DFT results

Crystal; Space group; System; Functional; Remark; Result
CdPbTe2; R-3m; -; DFT (PBE); doubtful; density of states within about 0.4 eV of the Fermi level 0.136 states/eV per atom
ordered In0.5Ga0.5Se0.75Te0.25; P3m1; Sn(Ga) defect (site 2 of 2), 1 of 8 replaced; PBE+D3(BJ); doubtful: the moment doesn't fit the electron count, so bands are partly filled on this k-mesh; "net spin moment of the cell 0.556 μB; largest spin moment on one atom 0.073 μB"